Calculations on gaseous Fe(dmbd)(CO)3⁺ (doublet, cation of: tricarbonyl(2,3-dimethylbutadiene)iron) with ωB97X-D3(BJ) yield a shortest Fe-C distance (center to ligand) of 1.847 Å, a longest Fe-C distance (center to ligand) of 2.147 Å, a smallest C-Fe-C angle of 92 degrees, a largest C-Fe-C angle of 96 degrees, a smallest C-Fe-dmbd angle of 107 degrees and a largest C-Fe-dmbd angle of 129 degrees.